DFT results

r²SCAN+rVV10 predicts that Ti(0001) in contact with ZrO$_{2}$(110) (polar orthorhombic hafnia type) has a metal–substrate distance of 1.52 Å.
r²SCAN+rVV10 gives Cu(111) in contact with zabuyelite-structured Li$_{2}$CO$_{3}$(001) a metal–substrate distance of 2.56 Å.
r²SCAN+rVV10 gives CuAu(101) in contact with rutile-structured SnO$_{2}$(110) a metal–substrate distance of 1.77 Å.
r²SCAN+rVV10 gives Sb(0001) in contact with wurtzite-structured GaN(11$\bar{2}$0) a metal–substrate distance of 2.21 Å.
r²SCAN+rVV10 gives La(111) in contact with Mg-ended cubic perovskite-structured KMgF$_{3}$(001) a metal–substrate distance of 2.78 Å.
r²SCAN+rVV10 gives Rh(111) in contact with Al$_{2}$O$_{3}$(11$\bar{2}$0) (corundum type) a metal–substrate distance of 1.95 Å.
r²SCAN+rVV10 gives W(110) in contact with TiSi$_{2}$(111) (C49 type) a metal–substrate distance of 1.78 Å.
r²SCAN+rVV10 gives Al(111) in contact with orthorhombic perovskite-structured YAlO$_{3}$(001) a metal–substrate distance of 1.90 Å.